First-principles data

Crystal, Symmetry, System, Method, Remark, Surface energy σ [J m-2]
NiPtSi(100) surface, "I-4m2, #119", d_slab = 7.8 Å, GGA-PBE, doubtful: it includes the strain energy of another functional's geometry, 1.52
AsCoP(100) surface, "P21, #4", d_slab = 15.6 Å, GGA-PBEsol, doubtful: it includes the strain energy of another functional's geometry, 1.22